DFT results

MgRu2Al10 [Cmcm] / DFT (r2SCAN) / CIELAB lightness: 81 / a* value: -2 / b* (CIELAB color): -2 / chroma in the CIE L*a*b* colour space: 3
Na4AlSbO6 [C2] / r²SCAN shifted to the HSE06 gap / refractive index at 589 nm normal to the ab plane: 1.70 / b-axis refractive index at 589 nm: 1.75 / refractive index along the a axis at 589 nm: 1.75
Np2OF8 [Immm] / hybrid DFT (HSE06) / computed VBM–CBM gap: 3.57 eV
K<sub>2</sub>Tl<sub>2</sub>OsO<sub>6</sub> [C2/m, no. 12] / r²SCAN shifted to the HSE06 gap / refractive index at 589 nm for light polarized along c: 1.00 / n(589 nm) for E ⊥ bc: 2.48 / b-axis refractive index at 589 nm: 3.02
ZrTaGaC [P-6m2, no. 187] / DFT (r2SCAN) / ε″ (interband, 0.5 eV): 37 / ε″ (interband, 0.75 eV): 38 / ε″ (interband, 1 eV): 33 / ε″ (interband, 1.25 eV): 32 / ε″ (interband, 1.5 eV): 25 / ε″ (interband, 2 eV): 18
Pr<sub>5</sub>CuBi<sub>3</sub> [P6<sub>3</sub>/mcm, no. 193] / r²SCAN+rVV10 / magnitude of the Pr spin magnetic moment with spin-orbit coupling, excluding 4f moments: 0.11 μB / net spin magnetisation M<sub>spin</sub> of the non-4f electrons with SOC: 1.10 μB per formula unit
C<sub>12</sub>H<sub>28</sub>N<sub>12</sub>O<sub>2</sub> [P-1, no. 2] / r²SCAN + spin-orbit coupling / valence-band spin splitting: 0.00 meV / VB spin-splitting coefficient α: 0.00 eV Å / conduction band spin-splitting energy: 0.00 meV / spin-splitting strength α in the conduction band: 0.00 eV Å
Ca(SH)I [P6<sub>3</sub>mc, no. 186] / r²SCAN+rVV10 / iodine electric field gradient (V<sub>zz</sub>): -1.23 ×10²¹ V/m² / electric field gradient asymmetry η at the iodine nucleus: 0.00 / modulus of the iodine nuclear quadrupole coupling e²Qq/h: 20.4 MHz / frequency of the uppermost I NQR line: 6.13 MHz
Ti<sub>2</sub>IrAu<sub>2</sub> [Cmmm, no. 65] / DFT (r2SCAN) / antiferromagnetic transition temperature: 205 K / magnetic transition temperature (MFA): 311 K / Θ<sub>CW</sub>: 193 K / spin-wave bandwidth: 513 meV / maximum magnon velocity v<sub>max</sub>: 33 km s⁻¹
LaInBi<sub>2</sub> [P4/mmm, no. 123] / r²SCAN+rVV10 / CIELAB lightness: 82 / a* value: 2 / b* (CIELAB color): 3 / chroma in the CIE L*a*b* colour space: 4
SrMnS<sub>2</sub> [P2<sub>1</sub>/c, no. 14] / DFT (r2SCAN) / 44 component of the elastic stiffness tensor in Voigt notation: 23.5 GPa / 55 component of the elastic stiffness tensor in Voigt notation: 38.1 GPa / 66 component of the elastic stiffness tensor in Voigt notation: 3.4 GPa / 15 component of the elastic stiffness tensor in Voigt notation: -6.7 GPa / 25 component of the elastic stiffness tensor in Voigt notation: 5.2 GPa / 35 component of the elastic stiffness tensor in Voigt notation: 0.3 GPa
CsAt<sub>2</sub>F [P4/mmm, no. 123] / r²SCAN+rVV10 / CBM effective mass: 0.31 mₑ
HgZnSe2 [R3m] / r²SCAN+rVV10 / enthalpy of formation: -0.50 eV per atom
Ba3Ge2As4 [C2/c] / hybrid DFT (HSE06) / computed VBM–CBM gap: 1.18 eV
Ti<sub>2</sub>ZnAl<sub>3</sub> [Cmmm, no. 65] / DFT (r2SCAN) / 44 component of the elastic stiffness tensor in Voigt notation: 110 GPa / 55 component of the elastic stiffness tensor in Voigt notation: 111 GPa / 66 component of the elastic stiffness tensor in Voigt notation: 88.0 GPa
C<sub>22</sub>H<sub>28</sub>I<sub>4</sub>N<sub>4</sub>O<sub>2</sub>PtS<sub>2</sub> [P-1, no. 2] / r²SCAN+rVV10 / V/N: 11.8 Å3/atom